Calculated properties

Formula	Space group	System	Functional	Remark	E_surf [J/m2]	expt.
HfSi₂C₃(1 1 0) surface	Cmc2₁, No. 36	thickness t = 5.0 Å	PET-OMat-S+D3(BJ) (machine-learned potential)	-	2.33	-
aluminium(3 1 1) surface	Fm3̄m, No. 225	thickness t = 8.5 Å	EAM (force field)	-	1.01	Al (Fm-3m): mean surface energy 0.98 J/m²
HfVO₄(1 1 0) surface	I4₁md, No. 109	thickness t = 4.7 Å	r²SCAN	doubtful: it includes the strain energy of another functional's geometry	1.08	-
AgCu(1 1 0) surface	P4/nmm, No. 129	thickness t = 7.9 Å	EAM (force field)	-	1.20	-
SnGe₂S₃(112̄0) surface	P3m1, No. 156	thickness t = 5.8 Å	LAK	doubtful: it includes the strain energy of another functional's geometry	0.15	-
TaRe(1 0 0) surface	Cmmm, No. 65	thickness t = 7.9 Å	PET-OMat-S (machine-learned potential)	-	3.37	-
HfZrSi₂(0 1 0) surface	P2₁/m, No. 11	thickness t = 7.6 Å	WC	doubtful: it includes the strain energy of another functional's geometry	2.09	-
face-centered cubic titanium(1 1 0) surface	-	thickness t = 5.7 Å	r²SCAN	doubtful: it includes the strain energy of another functional's geometry	2.03	Ti (phase not stated): mean surface energy 1.7 J/m² (high temperature, printed temperature unit doubtful)
Hg₆SeTe₅(0 1 0) surface	Cm, No. 8	thickness t = 13.7 Å	PET-OMAD-S (machine-learned potential)	-	0.15	-
tetrataenite (NiFe)	-	(1 1 0) surface plane, thickness t = 10.7 Å	EAM (force field)	-	1.70	-
reidite (zirconium(IV) silicate)	I4₁/a, No. 88	(0 0 1) surface plane, thickness t = 10.5 Å	MACE-MPA-0 (machine-learned potential)	-	0.82	-
rhodium(IV) oxide(1 0 0) surface	P4₂/mnm, No. 136	thickness t = 8.9 Å	PBE	doubtful: it includes the strain energy of another functional's geometry	1.44	-